Calculated properties

## YThNi4B4C2 (space group Cmmm)
PBEsol results
bulk modulus B: 206 GPa